orthorhombic Ca<sub>2</sub>SnO<sub>4</sub> (space group Imma), Pb replacing Sn (PbSn), 1/4 substitution by hybrid DFT (HSE06) → lattice parameter along the a axis 6.539 Å, b-axis length 6.675 Å, c 9.502 Å, average of the 6 shortest interatomic distances from the doping site 2.195 Å, relative change in mean atomic volume 1.449 %
monoclinic Rb<sub>2</sub>TaF<sub>2</sub>Br<sub>4</sub> (space group C2/m), Cl replacing Br (ClBr) (site 2 of 2), 1/16 substitution by DFT (r2SCAN) → lattice parameter along the a axis 9.530 Å, b-axis length 10.52 Å, c 7.011 Å, average nearest-neighbor distance at the doped site 2.432 Å, relative change in mean atomic volume -0.706 %
triclinic Hf<sub>5</sub>Ti<sub>2</sub>C<sub>7</sub> (space group P-1), Zr replacing Hf (ZrHf) (site 3 of 3), 1/10 substitution by DFT (r2SCAN) → lattice parameter along the a axis 3.229 Å, b-axis length 7.227 Å, c 7.900 Å, average of the 6 shortest interatomic distances from the doping site 2.324 Å, relative change in mean atomic volume 0.337 %
Ca2Pd4SnGe3 (space group P-4m2), As substituting for Ge (4-fold site), 1 in 12 by DFT (r2SCAN) → lattice parameter along the a axis 4.306 Å, c 10.58 Å, average of the 4 shortest interatomic distances from the doping site 2.711 Å, relative change in mean atomic volume 0.214 %
tetragonal Sr<sub>2</sub>CuO<sub>2</sub>ClI (space group I4mm) by DFT (r2SCAN) → lattice parameter along the a axis 3.993 Å, c 18.26 Å, crystal density 4.942 g cm⁻³, mean NN distance 2.486 Å, average distance d<sub>avg</sub> from Cl to the 5 nearest atoms 2.993 Å
HfTiSSe3 (space group P3m1), Sb substituting for Se (site 6 of 6), 1 in 18 by r2SCAN+D3(BJ) → lattice parameter along the a axis 3.613 Å, c 24.14 Å, average of the 3 shortest interatomic distances from the doping site 2.890 Å, relative change in mean atomic volume -0.258 %
CaAu2Zn5 (space group Immm) by DFT (r2SCAN) → lattice parameter along the a axis 3.852 Å, b-axis length 7.412 Å, c 10.13 Å, crystal density 8.734 g cm⁻³, mean NN distance 2.641 Å, smallest interatomic separation 2.566 Å
orthorhombic TaRh (space group Pmma) by DFT (r2SCAN) → lattice parameter along the a axis 13.69 Å, b-axis length 2.854 Å, c 4.801 Å, crystal density 15.07 g cm⁻³, mean NN distance 2.745 Å, smallest interatomic separation 2.731 Å
Fe<sub>2</sub>Zr<sub>3</sub>Si<sub>4</sub>, (010)-oriented film, approximately 8 Å thick, indexed in the unit cell of the ordered structure by DFT (PBEsol) → lattice parameter along the a axis 7.494 Å, b-axis length 9.811 Å, mean NN distance 2.411 Å, z<sub>max</sub> − z<sub>min</sub> of the atomic positions 6.039 Å
monoclinic Ba<sub>2</sub>YZrO<sub>6</sub> (space group C2/m) by DFT (r2SCAN) → lattice parameter along the a axis 10.51 Å, b-axis length 6.069 Å, c 6.109 Å
Nb6FeSn (space group Pm-3), Sb substituting for Sn, 1 in 4 by DFT (r2SCAN) (remark: doubtful: the cells may be in different spin or electronic states, so their differences needn't come from the stated change) → lattice parameter along the a axis 5.208 Å, average of the 12 shortest interatomic distances from the doping site 2.927 Å, relative change in mean atomic volume 1.536 %
B2 TiRu, La replacing Ti (LaTi), 25% La substitution by DFT (r2SCAN) → lattice parameter along the a axis 3.193 Å, average of the 8 shortest interatomic distances from the doping site 2.766 Å, relative change in mean atomic volume 12.93 %
wurtzstannite Cu<sub>2</sub>ZnSnS<sub>4</sub>, Br replacing S (BrS) (site 1 of 3), 1/16 substitution by DFT (r2SCAN) → lattice parameter along the a axis 7.633 Å, b-axis length 6.688 Å, c 6.368 Å, average of the 4 shortest interatomic distances from the doping site 2.684 Å, relative change in mean atomic volume 2.458 %
hcp Cd by DFT (r2SCAN) → lattice parameter along the a axis 2.984 Å, c 5.728 Å [lab value: a = 2.98, c = 5.63 Å (hcp, 298 K)]
L12 CrPd3 (space group Pm-3m) by DFT (PBEsol) → lattice parameter along the a axis 3.845 Å
hexagonal Hf<sub>2</sub>MnCo<sub>3</sub> (space group P6<sub>3</sub>/mmc), Sc replacing Hf (ScHf), 1/12 substitution by DFT (PBEsol) (remark: not the ground state) → lattice parameter along the a axis 4.836 Å, c 7.743 Å, average of the 16 shortest interatomic distances from the doping site 2.848 Å, relative change in mean atomic volume -0.066 %